Relaxed structures from a DFT study of the reaction SiH2CH3* → SiH(CH3)* + H* (decomposition of an adsorbed fragment; the group's H moves to a surface Ge atom that is two bonds from its site, and its Si atom bonds to a surface Ge atom that is two bonds from its site) at the two atoms of one dimer (Ge-SiH2CH3 and Ge-H) on otherwise clean Ge(001)-2×1

They can include metastable forms and reference structures, such as a clean host or a free molecule. Learned potentials proposed many of the starting structures, and made any amorphous part.

A slab (CGe112H40Si), relaxed in r2SCAN+rVV10 with the first 64 atoms held:
154
Lattice="16.001 0 0 0 16.001 0 0 0 27.5" pbc="T T F"
H 2 0.829 6
H 6 0.829 6
H 10.001 0.829 6
H 14.001 0.829 6
H 2 3.171 6
H 6 3.171 6
H 10.001 3.171 6
H 14.001 3.171 6
H 2 4.829 6
H 6 4.829 6
H 10.001 4.829 6
H 14.001 4.829 6
H 2 7.171 6
H 6 7.171 6
H 10.001 7.171 6
H 14.001 7.171 6
H 2 8.83 6
H 6 8.83 6
H 10.001 8.83 6
H 14.001 8.83 6
H 2 11.172 6
H 6 11.172 6
H 10.001 11.172 6
H 14.001 11.172 6
H 2 12.83 6
H 6 12.83 6
H 10.001 12.83 6
H 14.001 12.83 6
H 2 15.172 6
H 6 15.172 6
H 10.001 15.172 6
H 14.001 15.172 6
Ge 2 2 7
Ge 6 2 7
Ge 10.001 2 7
Ge 14.001 2 7
Ge 2 6 7
Ge 6 6 7
Ge 10.001 6 7
Ge 14.001 6 7
Ge 2 10.001 7
Ge 6 10.001 7
Ge 10.001 10.001 7
Ge 14.001 10.001 7
Ge 2 14.001 7
Ge 6 14.001 7
Ge 10.001 14.001 7
Ge 14.001 14.001 7
Ge 0 2 8.414
Ge 4 2 8.414
Ge 8.001 2 8.414
Ge 12.001 2 8.414
Ge 0 6 8.414
Ge 4 6 8.414
Ge 8.001 6 8.414
Ge 12.001 6 8.414
Ge 0 10.001 8.414
Ge 4 10.001 8.414
Ge 8.001 10.001 8.414
Ge 12.001 10.001 8.414
Ge 0 14.001 8.414
Ge 4 14.001 8.414
Ge 8.001 14.001 8.414
Ge 12.001 14.001 8.414
Ge 4.028 0.003 9.839
Ge 7.946 0.003 9.835
Ge 11.995 0.008 9.836
Ge 15.938 0.001 9.824
Ge 4.055 3.991 9.812
Ge 7.984 3.994 9.813
Ge 12.072 3.986 9.804
Ge 15.991 3.999 9.826
Ge 4.016 8.008 9.818
Ge 7.959 8.005 9.817
Ge 12.044 8.015 9.8
Ge 15.953 8.003 9.819
Ge 4.062 11.998 9.832
Ge 7.977 12 9.828
Ge 12.022 11.992 9.842
Ge 15.972 12 9.833
Ge 1.969 0 11.145
Ge 2.035 4.002 11.147
Ge 10.043 3.959 11.102
Ge 1.978 8.002 11.147
Ge 10.014 8.041 11.101
Ge 2.023 12.004 11.146
Ge 9.961 0.02 11.193
Ge 9.988 11.976 11.192
Ge 13.963 0.004 11.325
Ge 6.016 3.975 11.304
Ge 14.027 3.999 11.32
Ge 5.978 8.019 11.304
Ge 13.99 8.009 11.315
Ge 6.031 12 11.35
Ge 13.999 11.991 11.337
Ge 5.99 0.008 11.362
Ge 10.119 6.001 12.347
Ge 1.99 2 12.533
Ge 2.028 6.003 12.54
Ge 1.99 10.004 12.535
Ge 1.992 14.003 12.539
Ge 9.947 14.003 12.538
Ge 9.924 2.031 12.589
Ge 9.952 9.962 12.577
Ge 5.989 5.998 12.698
Ge 6.019 2.017 12.838
Ge 13.997 2.004 12.792
Ge 14.038 6.004 12.762
Ge 6.003 9.986 12.816
Ge 13.983 9.991 12.806
Ge 6.011 14.002 12.818
Ge 13.998 14.004 12.784
Ge 8.189 5.993 13.743
Ge 11.911 6.006 14.001
Ge 0.082 1.869 14.137
Ge 3.903 2.128 14.126
Ge 11.887 2.06 14.116
Ge 3.955 5.868 14.131
Ge 0.106 6.126 14.122
Ge 0.078 9.861 14.136
Ge 11.856 9.979 14.102
Ge 3.903 10.129 14.126
Ge 3.909 13.87 14.132
Ge 11.886 13.964 14.09
Ge 0.078 14.126 14.136
Ge 8.079 9.919 14.201
Ge 8.107 14.088 14.153
Ge 8.085 1.995 14.259
Ge 0.995 3.998 14.916
Ge 3.029 7.991 14.913
Ge 0.976 11.993 14.918
Ge 3.008 15.999 14.92
Ge 10.896 0.011 14.983
Ge 11.186 4.085 15.317
Ge 11.22 7.941 15.313
Ge 8.689 4.211 15.35
Ge 8.725 7.76 15.357
Ge 8.697 12.011 15.359
Ge 11.194 11.979 15.356
Ge 3.388 3.999 15.741
Ge 0.636 7.988 15.743
Ge 3.366 11.998 15.743
Ge 0.615 15.997 15.748
Ge 8.534 0.001 15.765
H 11.782 4.113 16.737
H 11.788 7.885 16.744
H 6.497 6.001 16.806
H 8.229 12.028 16.826
H 11.764 12.011 16.784
Si 7.989 5.991 16.898
C 8.528 5.99 18.689
H 9.615 6.018 18.773
H 8.166 5.09 19.189
H 8.119 6.861 19.205

A slab (CGe112H38Si), relaxed in r2SCAN+rVV10 with the first 64 atoms held:
152
Lattice="16.001 0 0 0 16.001 0 0 0 27.5" pbc="T T F"
H 2 0.829 6
H 6 0.829 6
H 10.001 0.829 6
H 14.001 0.829 6
H 2 3.171 6
H 6 3.171 6
H 10.001 3.171 6
H 14.001 3.171 6
H 2 4.829 6
H 6 4.829 6
H 10.001 4.829 6
H 14.001 4.829 6
H 2 7.171 6
H 6 7.171 6
H 10.001 7.171 6
H 14.001 7.171 6
H 2 8.83 6
H 6 8.83 6
H 10.001 8.83 6
H 14.001 8.83 6
H 2 11.172 6
H 6 11.172 6
H 10.001 11.172 6
H 14.001 11.172 6
H 2 12.83 6
H 6 12.83 6
H 10.001 12.83 6
H 14.001 12.83 6
H 2 15.172 6
H 6 15.172 6
H 10.001 15.172 6
H 14.001 15.172 6
Ge 2 2 7
Ge 6 2 7
Ge 10.001 2 7
Ge 14.001 2 7
Ge 2 6 7
Ge 6 6 7
Ge 10.001 6 7
Ge 14.001 6 7
Ge 2 10.001 7
Ge 6 10.001 7
Ge 10.001 10.001 7
Ge 14.001 10.001 7
Ge 2 14.001 7
Ge 6 14.001 7
Ge 10.001 14.001 7
Ge 14.001 14.001 7
Ge 0 2 8.414
Ge 4 2 8.414
Ge 8.001 2 8.414
Ge 12.001 2 8.414
Ge 0 6 8.414
Ge 4 6 8.414
Ge 8.001 6 8.414
Ge 12.001 6 8.414
Ge 0 10.001 8.414
Ge 4 10.001 8.414
Ge 8.001 10.001 8.414
Ge 12.001 10.001 8.414
Ge 0 14.001 8.414
Ge 4 14.001 8.414
Ge 8.001 14.001 8.414
Ge 12.001 14.001 8.414
Ge 4.028 0.003 9.837
Ge 7.948 0.003 9.836
Ge 11.991 0.008 9.84
Ge 15.939 0.001 9.822
Ge 4.055 3.991 9.812
Ge 7.984 3.994 9.815
Ge 12.072 3.985 9.805
Ge 15.992 3.999 9.824
Ge 4.014 8.008 9.814
Ge 7.96 8.005 9.819
Ge 12.042 8.016 9.802
Ge 15.954 8.003 9.818
Ge 4.063 11.998 9.832
Ge 7.977 12 9.829
Ge 12.023 11.993 9.843
Ge 15.973 12 9.832
Ge 1.969 0.001 11.142
Ge 2.035 4.002 11.146
Ge 10.044 3.955 11.105
Ge 1.978 8.002 11.146
Ge 10.017 8.045 11.111
Ge 2.024 12.004 11.145
Ge 9.961 0.023 11.204
Ge 9.989 11.981 11.195
Ge 13.964 0.003 11.322
Ge 6.015 3.974 11.305
Ge 14.029 3.998 11.318
Ge 5.973 8.021 11.299
Ge 13.99 8.007 11.313
Ge 14.001 11.991 11.335
Ge 5.988 0.009 11.358
Ge 6.031 12 11.352
Ge 10.114 5.994 12.351
Ge 1.99 2 12.531
Ge 2.027 6.003 12.538
Ge 1.99 10.004 12.533
Ge 1.992 14.005 12.536
Ge 9.914 2.042 12.607
Ge 9.943 9.976 12.588
Ge 9.937 13.999 12.553
Ge 5.982 6.001 12.693
Ge 6.016 2.015 12.838
Ge 14.001 2.002 12.788
Ge 14.038 6.002 12.76
Ge 6.001 9.982 12.815
Ge 13.985 9.99 12.802
Ge 6.008 14.005 12.816
Ge 14.001 14.002 12.781
Ge 8.179 5.999 13.741
Ge 11.919 5.99 14.009
Ge 0.082 1.866 14.135
Ge 3.901 2.127 14.125
Ge 11.902 2.062 14.121
Ge 3.953 5.868 14.129
Ge 0.105 6.124 14.119
Ge 0.079 9.858 14.133
Ge 11.868 9.982 14.108
Ge 3.902 10.127 14.124
Ge 3.907 13.869 14.131
Ge 11.899 13.946 14.099
Ge 0.079 14.126 14.132
Ge 8.068 9.916 14.21
Ge 8.093 14.097 14.161
Ge 8.071 1.989 14.271
Ge 0.993 3.995 14.915
Ge 3.027 7.99 14.911
Ge 0.974 11.991 14.915
Ge 3.005 15.998 14.919
Ge 10.913 0.004 14.962
Ge 11.187 4.074 15.344
Ge 8.668 4.213 15.348
Ge 11.223 7.936 15.302
Ge 8.727 7.758 15.358
Ge 8.681 12.014 15.362
Ge 11.199 11.974 15.391
Ge 3.386 3.998 15.739
Ge 0.634 7.986 15.741
Ge 3.364 11.997 15.74
Ge 0.613 15.995 15.747
Ge 8.548 0.001 15.771
H 11.789 7.888 16.734
H 6.491 6.021 16.817
H 8.195 12.028 16.823
Si 7.984 5.993 16.9
C 8.539 5.988 18.686
H 9.627 5.996 18.759
H 8.165 5.095 19.192
H 8.15 6.867 19.204
